compound	space group	functional	energy of mixing from HgLi3 and AgLi3 in the Fm-3m structure [meV/atom]
Ag1 Hg1 Li6	P4/mmm	SevenNet-l3i5 (machine-learned potential)	6.532